TeSe2 (space group R-3m) by r2SCAN+rVV10 -> net magnetic moment 0.00 μB per atom
Rb2MgI4 (space group I4/mmm) by HSEsol -> net magnetic moment 0.00 μB per atom
RbBrCl3 (space group I4/mmm) by DFT (r2SCAN) -> net magnetic moment 0.00 μB per atom
YRh3In2 (space group P-3m1) by DFT (r2SCAN) -> net magnetic moment 0.00 μB per atom
Ag2PrO4 (space group I4_1/a) by DFT (PBE) (remark: 4f moments left out) -> net magnetic moment 0.10 μB per atom
Bi2CuFeO6 (space group R3) by r2SCAN+U -> net magnetic moment 0.30 μB per atom
Zr2Co2BeSi (space group Pmc21) by DFT (r2SCAN) -> net magnetic moment 0.01 μB per atom
Cs3Pb3Bi (space group Cm) by DFT (r2SCAN) -> net magnetic moment 0.00 μB per atom